First-principles data

Task: estimate the DFT-r2SCAN result for a neutral Li vacancy in NaLiNb2O6 [R3] (40-atom cell).
Answer: average nearest-neighbor outward relaxation at the defect site 0.116 Å and largest displacement of a host atom 0.151 Å